First-principles data

Within OFR2, Sn2PtSeS5 (Cm) is found to have a mean electron mass of 0.59 m_e.
Cr2RuIr5 (I4/mmm) was studied in r2SCAN meta-GGA (remark: doubtful), where its volume equals 13.7 Å³/atom.
Within r2SCAN meta-GGA, SnGe4 (R3m) (+1.6% uniaxial strain along [0001], other dimensions held) is found to have a mean distance to the nearest neighbour of 2.524 Å, a shortest distance from Sn to its first shell of neighbours of 2.596 Å and a longest distance from Sn to its first shell of neighbours of 2.685 Å.
Ca3STe2 (I4/mmm) was studied in HSE06 hybrid DFT (remark: doubtful), where its mean electron mass equals 0.35 m_e.